Simulation summary

According to HSE06, GaAl₂As₃ (space group P3m1) (+3.6% equibiaxial strain in (0001), other strain components zero) has a calculated band-gap energy of 1.37 eV.
At the r2SCAN+D3(BJ) level, Hf₄TiS₅Se₅ (space group P3m1) (+1% biaxial strain parallel to (0001)) shows a perpendicular strain ε⊥ along the (0001) normal of -0.459 %.
According to PBEsol, gray selenium has an effective mass of electrons of 0.29 m0.
According to r2SCAN+rVV10, HfPdCo (space group I4mm) has a calculated band-gap energy of 0.00 eV.
At the LDA (VWN) level, MgZr4N5 (space group Immm) shows a near-Fermi-level density of states (DOS, window half-width ≈ 0.2 eV) of 0.251 states/eV per atom.
According to rev-vdW-DF2, In4Ga4Se7Te (space group P3m1) has an average volume per atom of 28.1 Å3/atom.
According to HSE06, Sc4TaCd5 (space group P4/mmm) has a near-Fermi-level density of states (DOS, window half-width ≈ 0.2 eV) of 0.549 states/eV per atom.
At the HSE06 level, Pb3Cd2S3Te2 (space group R3m) shows an a of 4.241 angstrom, a lattice parameter c of 51.78 angstrom, a calculated density of 7.397 g cm⁻³, a ⟨dNN⟩ of 2.938 angstrom, a shortest Te nearest-neighbour distance of 2.999 angstrom and a maximum distance from Te to its first-shell neighbors of 3.214 angstrom.
At the PBEsol level, ScCu₃AlO₆ (space group R3m) shows a total magnetic moment per atom of 0.23 μB/atom.
At the r²SCAN level, PtNi3 (space group I4/mmm) (spins ferromagnetic) shows an a of 3.629 angstrom, a lattice parameter c of 7.216 angstrom, a calculated density of 12.97 g cm⁻³ and a ⟨dNN⟩ of 2.559 angstrom.
According to PBEsol, Ta₄RhAl (space group I422) has a C33 of 297.7 GPa, a C44 of 37.16 GPa, a Hill-averaged Poisson ratio of 0.395, a speed of sound (longitudinal, polycrystalline) of 4.419 km/s, a shear sound speed (polycrystalline) of 1.839 km/s and a Debye temperature derived from elastic moduli of 242.1 K.
At the PBEsol level, MoPd7 (space group I4/mmm) (remark: without LO-TO splitting) shows a highest-frequency Γ mode without LO–TO splitting of 222 cm⁻¹.